First-principles data

| formula | symmetry | system | method | remark | result |
|---|---|---|---|---|---|
| w-Al$_{0.67}$Sc$_{0.33}$N with 6.25% Si and 2.08% compensating vacancies on the cation sublattice | - | stress-free, one quasi-random Al28Sc16Si3N48 cell, single domain | DFT (PBEsol) | not checked against measurements | piezoelectric stress constant e33 2.53 C/m²; piezoelectric stress constant e31 -0.65 C/m²; piezoelectric stress constant e15 -0.31 C/m²; e$_{31}$,f -2.37 C/m² |
| clean Cu(111) surface | - | reaction HfCp(NMe2)3 → C11H22HfN3* + H* (by C-H scission; HfCp(NMe2)3 = (cyclopentadienyl)tris(dimethylamido)hafnium) at a full inhibitor layer of acetylacetone (enol) (bound by Hacac → C5H7O2* + ½ H2; 2.7 per nm²), 1.48 nm² cell | optB88-vdW//r2SCAN+rVV10 | not checked against measurements; the inhibitors move aside, over an unknown barrier | ΔE‡ relative to the separated reactants 0.44 eV; activation barrier relative to the adsorbed state 1.46 eV; transition-state destabilization by the inhibitor (positive if raised), inhibited minus uninhibited surface at their respective best sites 0.98 eV |
| free pair of neutral strontium and hafnium atoms | - | lowest electronic state found, spin-unrestricted | scalar-relativistic LDA | unlike r2SCAN's | twice the total spin projection (2S_z) at 1.2 Å 0.00; twice the total spin projection (2S_z) at 2 Å 0.00; twice the total spin projection (2S_z) at 2.2 Å 0.00 |
| *Al(CH$_{3}$CH(CH$_{2}$)CH$_{3}$)3Br → *Al(CH$_{3}$CH(CH$_{2}$)CH$_{3}$)2Br + *CH$_{3}$CH(CH$_{2}$)CH$_{3}$ on Al$_{3}$Ti(110) (Al-terminated) | - | - | harmonic transition-state theory on optB88-vdW//rev-vdW-DF2 | the same calculation in rev-vdW-DF2 missed its lab check on barriers; only an estimate, as no saddle converged | lg(k$_{fwd}$/s⁻¹) at 200 °C 7.4; lg(k$_{fwd}$/s⁻¹) at 300 °C 8.3; lg(k$_{fwd}$/s⁻¹) at 400 °C 8.9; base-10 logarithm of the per-site reverse rate constant in s⁻¹ at 300 °C and unit coverages 7.1 |
| a-SiO$_{2}$ (4.1 OH/nm²) | - | reaction O-H* + HfCpCl3 → O-Hf(C5H5)Cl2* + HCl (HfCpCl3 = trichloro(cyclopentadienyl)hafnium), 1.45 nm² cell, gas at 10 Pa | transition-state theory on r2SCAN+rVV10 | this method missed its lab check on sticking probabilities; a lower path may exist; one patch of a glass that a learned potential made; the slab has a lower form | Arrhenius activation energy at 250 °C, relative to the adsorbed state 0.58 eV; log₁₀ of the Arrhenius prefactor for the surface reaction starting from the adsorbed state, in s⁻¹, at 250 °C 12.6; log k (base 10, k in s⁻¹) for the surface reaction from the adsorbed state at 250 °C 7.1; log10 of the reverse rate constant in s⁻¹ at 250 °C 8.1; log10 of the reaction probability at 250 °C -2.2 |
| tetragonal Hf$_{0.5}$Zr$_{0.5}$O$_{2}$ (P42/nmc) whose cation sites are 6.25% Al and 6.25% Ga and whose O sites are 3.12% vacant for charge compensation | - | stress-free, one quasi-random Hf14Zr14Al2Ga2O62 cell | DFT (PBEsol) | the same calculation in r2SCAN+rVV10 missed its lab check; the tetragonal cell is distorted, and is tetragonal only on average | mean static k value at fixed strain 31.4; ε$_{min}$^S (static, smallest principal value) 19.9; middle principal static relative permittivity at fixed strain 29.5; highest principal static relative permittivity at constant strain 44.7 |
| hydroxylated ($\bar{1}$11) surface of monoclinic HfO$_{2}$ with 2.3 terminal and 2.3 bridging OH groups per nm² | - | O atom (in C6H18HfN3O3; bonded to H and O; donating an H bond to O) of the adsorbed product of the step O-Hf(NMe2)3* + O3 → O-Hf(NMe2)2(NMeCH2-OOOH)* (earlier: Hf(NMe2)4 binds at O-H and loses NMe2 as HNMe2), coverage 0.76 per nm² | PBEsol ΔSCF on r2SCAN+rVV10 geometries | not checked against measurements; the product may have lower forms; less sure, as electrons probably drifted into a level that the hole pulls down | O 1s core-electron binding energy shift (ΔCEBE) relative to O bound to O in an isolated O$_{3}$ molecule -3.25 eV |
| decomposition of adsorbed Mo(NH)Br$_{4}$ to adsorbed MoBr$_{4}$ and NH over the Mo/N-terminated (001) surface of β-Mo$_{2}$N | - | - | r2SCAN+rVV10//rev-vdW-DF2 | the same calculation in rev-vdW-DF2 missed its lab check; further bonds break past the saddle | forward barrier E$_{a}$,fwd, referenced to the adsorbed reactant 1.02 eV |
| amorphous In-Zn oxide (In:Zn = 1:5) | - | Zn atom (bonded to 4 O; 2.90 Å from the defect) at an O vacancy holding one H (charge +1; as H on metal; the missing O was bonded to 4 Zn; nearest metals Zn at 1.8 Å, Zn at 1.8 Å, Zn at 2.4 Å, Zn at 2.9 Å and Zn at 3.1 Å) | LAK on r2SCAN geometries | such values missed their lab check; a learned potential made the glass | electric quadrupole interaction constant C_Q(⁶⁷Zn) 16.4 MHz |
| ZB gallium(III) arsenide | - | vacancy–silicon defect pair (Va$_{\mathrm{As}}$–Si$_{\mathrm{Ga}}$), net spin 0 μB at charge 0 and 1 μB at charge -1 | DD-r2SCAN | the same atoms are lower as another defect; other motions may carry the capture; such barriers missed their lab check, and real ones can be far lower | nonradiative hole capture barrier in the Marcus approximation, charge state -1 before capture 0.26 eV |
| bare Ru(0001) | - | band of the symmetric Ru-N stretch of N bonded to two C and two Ru (mixed with the motion of the slab's own bonds; one mode per cell) at the reacting site before the step NMe2* + H* → HNMe2 (earlier: HNMe2 dissociates at a bond to H), 1.0 nm² cell | DFT (PBEsol) | such values missed their lab check in r2SCAN+rVV10 | harmonic vibrational frequency 316 cm⁻¹ |
| layer-doped t-HfO$_{2}$ (P42/nmc, Al cation fraction 12.5%, adjacent cation planes parallel to the polar phase's ac plane filled in succession, charge compensated by vacancies on 3.12% of the O sublattice) | - | stress-free, Hf28Al4O62 cell | DFT (r2SCAN) | not checked against measurements | shortest lattice parameter of the pseudocubic cell 5.014 Å; intermediate-length cell edge in the pseudocubic setting 5.057 Å; longest pseudocubic lattice parameter 5.124 Å |
| hcp cobalt | - | ruthenium on a lattice site (Ru$_{\mathrm{Co}}$) | DFT (PBEsol) | the same calculation in RPBE missed its lab check | algebraically smallest eigenvalue of P$_{ij}$, the elastic dipole tensor (positive if the crystal expands) 4.2 eV; middle principal value of the elastic dipole tensor P$_{ij}$ (positive = expands the crystal) 5.3 eV; highest principal component of the elastic dipole tensor, P$_{max}$ (positive for expansion of the host) 5.3 eV |
| gas-phase Ru(OH)$_{2}$ fragmentation yielding Ru(OH) and OH | - | - | r2SCAN-D4//ωB97X-D3(BJ) | not checked against measurements | BDE at 0 K 4.08 eV |
| zinc-blende GeSi | F-43m | V on Ge's site, ordered model, charge -1, 2 unpaired electrons, no free-carrier scattering, 1e20 defects/cm³ | r2SCAN + T-matrix and Boltzmann transport | this method missed its lab check on dopants that give free carriers; leaves out scattering by the defect's spin or reorientation; the real, disordered material conducts heat much less well | lattice thermal conductivity (LTC) at T = 200 K 74.4 W/(m K); lattice thermal conductivity (LTC) at T = 400 K 44.5 W/(m K); lattice thermal conductivity (LTC) at T = 600 K 33.5 W/(m K) |
| bare Rh(111) | - | surface Rh atom (bonded to 9 Rh, and to Si of the adsorbate; level with the adsorbate-free surface's top heavy atom; one of 2 alike) beside reacted Si2Cl6 (split into 2 × Cl2Si (on Rh) and 2 × Cl (on Rh)), coverage 1.01 per nm² | r2SCAN on r2SCAN+rVV10 geometries | other products may be lower | ground-state QTAIM charge of Rh -0.43 e; Bader atomic charge q(Rh) in the core-hole final state, hole charge counted -0.47 e |